tetragonal ordered Hf₁.₅Ti₀.₅Pd (space group P4mm) / GGA-PBEsol / energy of formation: -0.49 eV/atom
triclinic ordered InI₀.₅Br₀.₅ (space group P1̄) / HSE06+D3(BJ) (remark: doubtful: it relaxed to a cell whose proportions differ from the given one's by over 8%) / energy of formation: -0.67 eV/atom
rhombohedral CsRbS (space group R3̄m) / PET-OMAD-S (machine-learned potential) / energy of formation: -1.05 eV/atom
monoclinic AlInGa₄P₂Sb₄ (space group Cm) / optB88-vdW (remark: doubtful: it includes the strain energy of another functional's geometry) / energy of formation: -0.15 eV/atom
hexagonal CuCo₅ (space group P6̄2m) / PET-OMat-S (machine-learned potential) / energy of formation: 0.07 eV/atom
orthorhombic BaAlGaPo₄ (space group I222) / r²SCAN / energy of formation: -0.77 eV/atom
SbSF (space group Pnma) / r2SCAN+D3(BJ)-ATM+SOC / energy of formation: -1.24 eV/atom
tetragonal Na₅PS (space group P4/mmm) / PBEsol+D3 / energy of formation: -0.70 eV/atom